a free-standing (111) film of 3 cation layers cut from polar orthorhombic (Pca21) HfO2, polar axis c, with 4 × (O replaced by 2 F) on each face per 45 Å² cell; r²SCAN+rVV10 (remark: not checked against measurements; it may have no barrier to the lower form; only metastable); average M–O_3c bond length on the negative polar face: 2.03 Å; avg. O Bader charge (bound to 3 cations, negative polar face): -1.24 e; average M–O_4c bond length on the negative polar face: 2.21 Å; avg. O Bader charge (bound to 4 cations, negative polar face): -1.34 e
free-standing Al2O3(010) (θ parent phase, C2/m, thickness of 10 cation layers), H2O adsorbed on both surfaces at 6 per 64 Å² each, indexed to lattice parameters 11.8, 2.9 and 5.6 Å; r²SCAN+rVV10 (remark: not checked against measurements); mean bond distance from surface O to its 3 nearest-neighbor cations: 1.81 Å; average Bader charge of surface O_3c: -1.65 e; ⟨dM–OH⟩ for 1-coordinate surface OH: 1.84 Å; average net charge from Bader analysis of surface OH coordinated to 1 metal center: -0.81 e; avg. M–OH bond length (surface OH, bound to 2 cations): 1.83 Å; mean Bader charge of surface μ_2-OH: -0.86 e